Simulation summary

According to r²SCAN+rVV10, a surface O atom (bonded to 2 Hf, and to Si of the adsorbate; 0.1 Å below the adsorbate-free surface's top heavy atom) beside intact adsorbed trisilylamine on bare monoclinic HfO2(001) (coverage 0.95 per nm²) (remark: the surface is metastable, as it has a lower form; at best metastable, as a reacted form is lower; a bond of the surface opens) has a shortest bond length O-Hf of 2.12 Å, a longest bond length O-Hf of 2.22 Å and a bond length O-Si (to the adsorbate) of 1.66 Å. At the HSE06 on r²SCAN geometries level, a Ga atom (bonded to 4 O; to 5 O without the defect; 2.40 Å from the defect) at an O vacancy (charge +2; the missing O was bonded to 3 In and 1 Ga; nearest metals In at 2.0 Å, In at 2.2 Å, Ga at 2.4 Å, In at 2.8 Å and Zn at 3.6 Å) in a-InGaZnO4 (low density, 4.75 g/cc) (remark: such values missed their lab check; a learned potential made the glass; includes a lasting rearrangement of the glass) shows a quadrupole coupling C_Q of ⁷¹Ga of 9.9 MHz. According to HSE06, H at an interstitial site paired with substitutional Sn on the Si site (H_i–Sn_Si) in alpha-quartz SiO2 (most stable configuration of each charge state) (remark: depends on the cell's size; not checked against measurements) has a pressure coefficient of the transition level's height above the valence band (0/-1) of 87 meV/GPa and a pressure coefficient of the transition level's depth below the conduction band (0/-1) of 18 meV/GPa. At the CCSD(T)//ωB97X-D3(BJ) level, the gas-phase ion-pair formation e⁻ + MgCl(OtBu) → MgCl⁻ + OtBu⁺ (rearranged) + e⁻ (remark: not checked against measurements) shows a thermochemical threshold energy at 0 K of 8.63 eV. According to r²SCAN+rVV10, the etch step (*F)(*NH)AlF2 → the surface without it + AlF3(g) (AlF3 leaving; once the site has reacted with 3 HF) on adsorbate-free AlN(10-10) (0.93 nm² supercell) has a highest occupied level of the slab (after the step, with any gaseous product gone, relative to vacuum) of -5.66 eV, a lowest unoccupied level of the slab (after the step, with any gaseous product gone, relative to vacuum) of -2.60 eV and a change in the cell's outward dipole (after the step, with any gaseous product gone, from the surface before the step) of 0.52 e Å. At the PBEsol on r²SCAN+rVV10 geometries level, a ferroelectric Pca2_1 ZrO2(001) film sandwiched between Ti-terminated TiN(111) electrodes under short-circuit conditions (8 cation planes thick, rock-salt TiN strained to fit the film, abrupt single-domain model, polarization counted from cubic fluorite, with 1/2 O removed and 1/2 N added for each outermost cation at its top interface, polarized away from the top interface) (remark: not checked against measurements; a band edge is near the Fermi level in r2SCAN+rVV10, so carriers may spill into the film) shows an out-of-plane electric field in the film (negative if it opposes the polarization) of -3.3 MV/cm. At the HSE06 on r²SCAN geometries level, SiGe:Zn (F-43m, [Zn] = 1.5×10²¹ cm⁻³, 6.25% of the Ge sublattice) (chemically ordered alloy, periodic neutral impurities, r2SCAN lattice of the undoped host, spin-orbit coupling neglected) (remark: not checked against measurements) shows a Fermi level below the valence band edge (undoped host with as many holes in rigid bands) of 0.672 eV and a density of states at the Fermi level (undoped host with as many holes in rigid bands) of 7.6e+21 per eV per cm³. According to r²SCAN+rVV10, one Xe atom in amorphous SiBCN with 8 at.% H (Si28B24N54C8H10 model) (at one cell's bottleneck, in a ring of 8 Si, 3 B and 11 N atoms, centred 1.71 Å from the nearest atom of the undisturbed glass, closest contact Xe to H 2.51 Å) (remark: the glass is a bond-switching model) has a length of the hop over the barrier of 6.0 Å, a largest net move of an atom of the glass in the hop over the barrier of 0.5 Å, a barrier of that single hop from its shallower side (at coarser settings) of 3.46 eV and a barrier of that single hop from its deeper side (at coarser settings) of 3.47 eV. According to r²SCAN+rVV10, Sr-doped polar orthorhombic Hf0.5Zr0.5O2 (Pca2₁) with Sr on 3.12% of cation sites and charge-compensating vacancies on 1.56% of O sites ((001) film, +1% biaxial strain, one Zr16Hf15SrO63 SQS, lowest-barrier unconstrained switching path found, 32 f.u.) has a volume per cation site (at the transition state) of 34.49 Å³ and a computed band gap (at the transition state) of 4.04 eV. At the optB88-vdW//rev-vdW-DF2 level, H2 adsorbed on Si-terminated MnP-type RhSi(011) (axes b < a < c) precovered with 15.2 H per nm² (1.58 nm² surface supercell) (remark: the same calculation in rev-vdW-DF2 missed its lab check on clean surfaces) shows an adsorption energy (negative if bound) of -0.08 eV and a change in adsorption energy from the clean surface (positive if weaker) of 0.00 eV. At the r2SCAN level, a Ge monovacancy near the interface between HfO2 and Ge(001) (on the Ge side, 7.5 Å from interface 1 (HfO2 on the top (001) face of Ge), site with 4 Ge nearest neighbors) (remark: one site in one model; one charge is only metastable; not converged with the cell's size; an unsure charge correction; the same calculation in HSE06 missed its lab check) shows a transition level above valence band of Ge (-3/-4) of 0.81 eV. According to BEEF-vdW on rev-vdW-DF2 geometries, an ordered monolayer of the phosphonic acid C10H6F17O3P (R-PO(OH)2 → RPO3H* + ½ H2, R = 1H,1H,2H,2H-perfluorodecyl) on (111) face of bare rhodium (packing density 2.68 molecules/nm², 1 per supercell) (remark: this kind of calculation missed its lab check; such changes were mostly too negative) has a change in work function on coating of 0.09 eV.